DFT results

1. Hf2TiN3 in P2/m: rSCAN calculated energy gap 0.00 eV
2. ordered Sn₀.₂₅Ge₁.₇₅C in P3m1, no. 156: GGA-PBEsol electronic density of states near the Fermi level (within about 0.4 eV) 0.168 states/eV per atom